According to DFT-r2SCAN, the (112) surface of Pt4Si (P4/nmm) has a surface energy per unit area of 1.72 J/m². According to DFT-r2SCAN, an orthorhombic CsSmMnSe3(130) slab (#63) has a surface energy per unit area of 0.35 J/m².